According to LDA, V9S8 [P1] (remark: doubtful: the average over energy may be far from the value at the Fermi level itself, and can even change the other way) has a N(E) within ~0.4 eV of EF of 0.637 states/eV per atom.

At the r²SCAN+D3(BJ)-ATM level, the point defect P(Se) (site 3 of 4) in ordered PtSe1.6Te0.4 [P-3m1] (on 1 of 24 sublattice sites) shows a N(E) within ~0.4 eV of EF of 0.251 states/eV per atom.

At the r2SCAN level, the point defect Ta(V)^× (5-fold site) in Ta3V7Ge6 [P-62m] (32-atom supercell) shows a N(E) within ~0.4 eV of EF of 0.613 states/eV per atom.

According to HSE06, Mg2Rh3In [P4/mmm] has a N(E) within ~0.4 eV of EF of 0.323 states/eV per atom.